formula, space group, system, method, result
Sn5Ti6, P6_3/mmc, -, "a learned potential, on slabs that it relaxed and DFT didn't", "mean surface energy of the equilibrium shape, from slabs that a learned potential relaxed and DFT didn't 1.59 J/m²; share of the equilibrium shape on its main form of face, from slabs that a learned potential relaxed and DFT didn't 54 %; flatness of the equilibrium shape, from slabs that a learned potential relaxed and DFT didn't 1.106; elongation of the equilibrium shape, from slabs that a learned potential relaxed and DFT didn't 1; sphericity of the equilibrium shape, from slabs that a learned potential relaxed and DFT didn't 0.95"
MgNi3B2, P6422, -, "a learned potential, on slabs that it relaxed and DFT didn't", "mean surface energy of the equilibrium shape, from slabs that a learned potential relaxed and DFT didn't 2.441 J/m²; share of the equilibrium shape on its main form of face, from slabs that a learned potential relaxed and DFT didn't 32 %; flatness of the equilibrium shape, from slabs that a learned potential relaxed and DFT didn't 1; elongation of the equilibrium shape, from slabs that a learned potential relaxed and DFT didn't 1.12; sphericity of the equilibrium shape, from slabs that a learned potential relaxed and DFT didn't 0.97"
CaMg2N2, P-3m1, -, "a learned potential, on slabs that it relaxed and DFT didn't", "mean surface energy of the equilibrium shape, from slabs that a learned potential relaxed and DFT didn't 1.08 J/m²; share of the equilibrium shape on its main form of face, from slabs that a learned potential relaxed and DFT didn't 78 %; flatness of the equilibrium shape, from slabs that a learned potential relaxed and DFT didn't 1.17; elongation of the equilibrium shape, from slabs that a learned potential relaxed and DFT didn't 1; sphericity of the equilibrium shape, from slabs that a learned potential relaxed and DFT didn't 0.842"
ZnMn2Se4, Fd-3m, -, "a learned potential, on slabs that it relaxed and DFT didn't", "mean surface energy of the equilibrium shape, from slabs that a learned potential relaxed and DFT didn't 0.57 J/m²; share of the equilibrium shape on its main form of face, from slabs that a learned potential relaxed and DFT didn't 27 %; flatness of the equilibrium shape, from slabs that a learned potential relaxed and DFT didn't 1; elongation of the equilibrium shape, from slabs that a learned potential relaxed and DFT didn't 1; sphericity of the equilibrium shape, from slabs that a learned potential relaxed and DFT didn't 0.98"
PbNi2F9, P321, face: (0 0 1), "a learned potential, on slabs that it relaxed and DFT didn't", "mean surface energy of the equilibrium shape, from slabs that a learned potential relaxed and DFT didn't 0.61 J/m²; share of the equilibrium shape on its main form of face, from slabs that a learned potential relaxed and DFT didn't 52 %; flatness of the equilibrium shape, from slabs that a learned potential relaxed and DFT didn't 1; elongation of the equilibrium shape, from slabs that a learned potential relaxed and DFT didn't 1.13; sphericity of the equilibrium shape, from slabs that a learned potential relaxed and DFT didn't 0.93; share of the equilibrium shape on {001}, from slabs that a learned potential relaxed and DFT didn't 0.00 %"
Sr3GaP3, Cmce, face: (2 0 1), "a learned potential, on slabs that it relaxed and DFT didn't", "mean surface energy of the equilibrium shape, from slabs that a learned potential relaxed and DFT didn't 0.66 J/m²; share of the equilibrium shape on its main form of face, from slabs that a learned potential relaxed and DFT didn't 35 %; flatness of the equilibrium shape, from slabs that a learned potential relaxed and DFT didn't 1.04; elongation of the equilibrium shape, from slabs that a learned potential relaxed and DFT didn't 1.22; sphericity of the equilibrium shape, from slabs that a learned potential relaxed and DFT didn't 0.856; share of the equilibrium shape on {201}, from slabs that a learned potential relaxed and DFT didn't 0.00 %"
FeCuO3, P-1, -, "a learned potential, on slabs that it relaxed and DFT didn't", "mean surface energy of the equilibrium shape, from slabs that a learned potential relaxed and DFT didn't 0.76 J/m²; share of the equilibrium shape on its main form of face, from slabs that a learned potential relaxed and DFT didn't 35 %; flatness of the equilibrium shape, from slabs that a learned potential relaxed and DFT didn't 1.74; elongation of the equilibrium shape, from slabs that a learned potential relaxed and DFT didn't 1.13; sphericity of the equilibrium shape, from slabs that a learned potential relaxed and DFT didn't 0.84"
zirconium disilicide (ZrSi2), Cmcm, -, "a learned potential, on slabs that it relaxed and DFT didn't", "mean surface energy of the equilibrium shape, from slabs that a learned potential relaxed and DFT didn't 1.90 J/m²; share of the equilibrium shape on its main form of face, from slabs that a learned potential relaxed and DFT didn't 17 %; flatness of the equilibrium shape, from slabs that a learned potential relaxed and DFT didn't 1.106; elongation of the equilibrium shape, from slabs that a learned potential relaxed and DFT didn't 1.03; sphericity of the equilibrium shape, from slabs that a learned potential relaxed and DFT didn't 0.97"
calcium scandate (CaSc2O4), Pnma, -, "a learned potential, on slabs that it relaxed and DFT didn't", "mean surface energy of the equilibrium shape, from slabs that a learned potential relaxed and DFT didn't 1.58 J/m²; share of the equilibrium shape on its main form of face, from slabs that a learned potential relaxed and DFT didn't 35 %; flatness of the equilibrium shape, from slabs that a learned potential relaxed and DFT didn't 1.08; elongation of the equilibrium shape, from slabs that a learned potential relaxed and DFT didn't 1.06; sphericity of the equilibrium shape, from slabs that a learned potential relaxed and DFT didn't 0.933"
Al4MnCdSe8, P-4, -, "a learned potential, on slabs that it relaxed and DFT didn't", "mean surface energy of the equilibrium shape, from slabs that a learned potential relaxed and DFT didn't 0.73 J/m²; share of the equilibrium shape on its main form of face, from slabs that a learned potential relaxed and DFT didn't 23 %; flatness of the equilibrium shape, from slabs that a learned potential relaxed and DFT didn't 1; elongation of the equilibrium shape, from slabs that a learned potential relaxed and DFT didn't 1.12; sphericity of the equilibrium shape, from slabs that a learned potential relaxed and DFT didn't 0.96"
AlGeSe, R-3m, -, "a learned potential, on slabs that it relaxed and DFT didn't", "mean surface energy of the equilibrium shape, from slabs that a learned potential relaxed and DFT didn't 0.29 J/m²; share of the equilibrium shape on its main form of face, from slabs that a learned potential relaxed and DFT didn't 78 %; flatness of the equilibrium shape, from slabs that a learned potential relaxed and DFT didn't 6.59; elongation of the equilibrium shape, from slabs that a learned potential relaxed and DFT didn't 1; sphericity of the equilibrium shape, from slabs that a learned potential relaxed and DFT didn't 0.54"
Sc6GeS3, P2_1/m, -, "a learned potential, on slabs that it relaxed and DFT didn't", "mean surface energy of the equilibrium shape, from slabs that a learned potential relaxed and DFT didn't 1.20 J/m²; share of the equilibrium shape on its main form of face, from slabs that a learned potential relaxed and DFT didn't 18 %; flatness of the equilibrium shape, from slabs that a learned potential relaxed and DFT didn't 1.06; elongation of the equilibrium shape, from slabs that a learned potential relaxed and DFT didn't 1.02; sphericity of the equilibrium shape, from slabs that a learned potential relaxed and DFT didn't 0.93"
Mn7F16, C2/m, -, "a learned potential, on slabs that it relaxed and DFT didn't", "mean surface energy of the equilibrium shape, from slabs that a learned potential relaxed and DFT didn't 0.40 J/m²; share of the equilibrium shape on its main form of face, from slabs that a learned potential relaxed and DFT didn't 50 %; flatness of the equilibrium shape, from slabs that a learned potential relaxed and DFT didn't 2.32; elongation of the equilibrium shape, from slabs that a learned potential relaxed and DFT didn't 1.15; sphericity of the equilibrium shape, from slabs that a learned potential relaxed and DFT didn't 0.80"
α-strontium metasilicate, C2/c, face: (0 0 1), "a learned potential, on slabs that it relaxed and DFT didn't", "mean surface energy of the equilibrium shape, from slabs that a learned potential relaxed and DFT didn't 0.95 J/m²; share of the equilibrium shape on its main form of face, from slabs that a learned potential relaxed and DFT didn't 25 %; flatness of the equilibrium shape, from slabs that a learned potential relaxed and DFT didn't 1.089; elongation of the equilibrium shape, from slabs that a learned potential relaxed and DFT didn't 1.36; sphericity of the equilibrium shape, from slabs that a learned potential relaxed and DFT didn't 0.91; share of the equilibrium shape on {001}, from slabs that a learned potential relaxed and DFT didn't 4 %"
cubic perovskite strontium cobaltite, -, -, "a learned potential, on slabs that it relaxed and DFT didn't", "mean surface energy of the equilibrium shape, from slabs that a learned potential relaxed and DFT didn't 0.984 J/m²; share of the equilibrium shape on its main form of face, from slabs that a learned potential relaxed and DFT didn't 82 %; flatness of the equilibrium shape, from slabs that a learned potential relaxed and DFT didn't 1; elongation of the equilibrium shape, from slabs that a learned potential relaxed and DFT didn't 1; sphericity of the equilibrium shape, from slabs that a learned potential relaxed and DFT didn't 0.96"
La2LiGe3, Fmmm, face: (3 1 5), "a learned potential, on slabs that it relaxed and DFT didn't", "mean surface energy of the equilibrium shape, from slabs that a learned potential relaxed and DFT didn't 1.09 J/m²; share of the equilibrium shape on its main form of face, from slabs that a learned potential relaxed and DFT didn't 33 %; flatness of the equilibrium shape, from slabs that a learned potential relaxed and DFT didn't 1.002; elongation of the equilibrium shape, from slabs that a learned potential relaxed and DFT didn't 1.08; sphericity of the equilibrium shape, from slabs that a learned potential relaxed and DFT didn't 0.96; share of the equilibrium shape on {315}, from slabs that a learned potential relaxed and DFT didn't 0.00 %"
B20 cobalt monogermanide, -, -, "a learned potential, on slabs that it relaxed and DFT didn't", "mean surface energy of the equilibrium shape, from slabs that a learned potential relaxed and DFT didn't 1.71 J/m²; share of the equilibrium shape on its main form of face, from slabs that a learned potential relaxed and DFT didn't 61 %; flatness of the equilibrium shape, from slabs that a learned potential relaxed and DFT didn't 1; elongation of the equilibrium shape, from slabs that a learned potential relaxed and DFT didn't 1; sphericity of the equilibrium shape, from slabs that a learned potential relaxed and DFT didn't 0.96"